titanium boride TiB$_2$ in P6/mmm, hexagonal, Si interstitial migration / RPBE on r²SCAN geometries (remark: not checked against measurements; may not be converged with the cell's size) / solution energy at the highest saddle point, relative to bulk Si 11.14 eV
tungsten silicide WSi$_2$ in I4/mmm, tetragonal, Ni interstitial migration / optB86b-vdW on r²SCAN geometries (remark: not checked against measurements; may not be converged with the cell's size; a lower path may be missing) / solution energy at the highest saddle point, relative to bulk Ni 5.39 eV
zirconium boride ZrB$_2$ in P6/mmm, hexagonal, W interstitial migration / r2SCAN (remark: not checked against measurements; may not be converged with the cell's size; a lower path may be missing) / solution energy at the highest saddle point, relative to bulk W 14.96 eV
Ti in P6$_3$/mmc, hexagonal, Si interstitial migration / PBEsol on r²SCAN geometries (remark: not checked against measurements) / solution energy at the highest saddle point, relative to bulk Si 0.88 eV
molybdenum silicide MoSi$_2$ in I4/mmm, tetragonal, Zn interstitial migration / r2SCAN (remark: not checked against measurements; may not be converged with the cell's size) / solution energy at the highest saddle point, relative to bulk Zn 7.06 eV
Ta in Im$\bar{3}$m, cubic, Co interstitial migration / PBEsol on r²SCAN geometries (remark: not checked against measurements) / solution energy at the highest saddle point, relative to bulk Co 2.65 eV